First-principles data

According to r²SCAN+rVV10 with independent particles and HSE06's gap, NbOCl2 (niobium oxide dichloride) in No. 5 (gap: HSE06, wavelength: 468, thickness: 500) has an absorption coefficient at 468 nm of 0.47 per μm, a maximum theoretical power conversion efficiency (PCE) of a solar absorber layer 500 nm thick of 13.3 % and a high-frequency dielectric constant ε∞ in the independent-particle approximation of 5.17.